DFT results

1. In2TeSe, sheet, +2% biaxial strain in its plane: DFT (r2SCAN) mean distance to the nearest neighbour 2.755 Å, height between the outermost atoms 3.930 Å, shortest distance from Te to its first shell of neighbours 2.858 Å, longest distance from Te to its first shell of neighbours 2.905 Å